The reaction PH2* → PH* + H* (decomposition of an adsorbed fragment; the group's H moves to a surface Si atom that is three or more bonds from its site, and its P atom bonds to a surface Si atom that is bonded to its site) at neighbouring atoms of two dimers in one row (Si-PH2 and Si-H) on otherwise clean Si(001)-2×1 (2.36 nm² cell) was studied in transition-state theory on HSE06-D3(BJ)//r²SCAN+rVV10 (remark: r2SCAN+rVV10 missed its lab check on barriers; a state with two lone dangling bonds may have a lower, spin-polarized form; the reference surface isn't in its lowest form), where its log10 of the rate constant of crossing the barrier in s⁻¹ (400 °C) equals 6.5, its log10 of the rate constant of crossing the barrier in s⁻¹ (600 °C) equals 7.8, its log10 of the rate constant of crossing the barrier in s⁻¹ (800 °C) equals 8.6 and its log10 of the rate constant of crossing the barrier in s⁻¹ (1000 °C) equals 9.1. The etch step (*Si)SiCl3 + *Ge-Cl → *Si-*Ge + SiCl4(g), where the two that stay were already bonded before the step (SiCl4 leaving, with a neighbour's Cl; once the site has reacted with 2 HCl) on Si0.5Ge0.5(100)-(2×1), with one Cl on each dimer atom (1.22 nm² cell) was studied in transition-state theory on r²SCAN+rVV10 (remark: this method missed its lab check on barriers; includes the strain of a crowded layer; one random arrangement of the alloy), where its log10 of the rate constant of crossing the barrier in s⁻¹ (25 °C) equals -8.3, its log10 of the rate constant of crossing the barrier in s⁻¹ (250 °C) equals 1.0 and its log10 of the rate constant of crossing the barrier in s⁻¹ (600 °C) equals 5.9.